{"formula": "Ge₃Si₂C", "sg": "P3m1, no. 156", "case": "neutral vacancy on the Ge sublattice (next to 3 Ge and 1 Si), 24-atom cell", "xc": "DFT-PBE", "remark": "doubtful", "density of states within about 0.4 eV of the Fermi level [states/eV per atom]": 0.249}
{"formula": "Al₅P₂As₃ (100) surface", "sg": "I4̄m2, no. 119", "case": "7.9 Å film", "xc": "hybrid DFT (HSE06)", "electron affinity [eV]": 4.0}